Simulation summary

Q: What does HSE06 give for V_O + S near the interface of a-HfO₂ on a-InGaZnO₄ (a-InGaZnO₄ side of interface 1, d = 0.8 Å) (remark: one site in one model; the passivant doesn't stay bonded at the defect; this method missed its lab check)?
A: The A_iso(33S) of the atom with the highest spin population, q = +5 is 49.2 MHz.

Q: What does HSE06 give for a Si dangling bond (backed by two Si and one Ge, a centre of the Pb family) with added S near the interface of SiO₂ on Si₀.₇₅Ge₀.₂₅(001) pseudomorphic to Si (within Si₀.₇₅Ge₀.₂₅, 0.9 Å from interface no. 1) (remark: one site in one model; this method missed its lab check)?
A: The A_iso(33S) of the atom with the highest spin population, q = 0 is 3.0 MHz.

Q: What does HSE06 give for a Si dangling bond (backed by two C and one N) with added S near the interface of nitrided SiO2 on 4H-SiC(11-20) (0.7 Å into the 4H-SiC from interface 2) (remark: one site in one model; this method missed its lab check)?
A: The A_iso(33S) of the atom with the highest spin population, q = 0 is 17.1 MHz.

Q: What does HSE06 give for a V_O–S complex near the o-Hf₀.₅Zr₀.₅O₂(100)/a-SiO₂ interface (0.3 Å from interface 1, on the orthorhombic Hf₀.₅Zr₀.₅O₂ side) (remark: one site in one model; this method missed its lab check)?
A: The A_iso(33S) of the atom with the highest spin population, q = +3 is 18.6 MHz.